* gallium zinc oxide (amorphous, 1 Ga per 1 Zn), O atom (neighbours Ga at 1.91 Å (which has 5 O), Zn at 1.96 Å (4 O), Zn at 1.97 Å (4 O), Zn at 2.29 Å (4 O)), quenched, defect-free, sample ID 3, 1 eV broadening applied, energy calibrant: measured ZnO peak: r2SCAN with half a core hole (remark: such values missed their lab check; a learned potential made the glass) onset of the O K-edge absorption (where the cross-section reaches 0.25 Mb) 532.23 eV, centroid of the O K-edge absorption (over 528 to 548 eV) 538.71 eV, peak energy of the O K-edge absorption (the only peak) 535.7 eV
* Ti(N(CH3)2)2Cl2 adsorbed on Al-terminated Al3Ti(110) precovered with 2.9 N(CH3)2 per nm², slab cell with a surface area of 1.4 nm²: RPBE//rev-vdW-DF2 (remark: the same calculation in rev-vdW-DF2 missed its lab check on clean surfaces; the layer rearranges into a higher form than its reference, and a lower one may exist) adsorption energy (negative if bound) 2.22 eV, change in adsorption energy from the clean surface (positive if weaker) 2.38 eV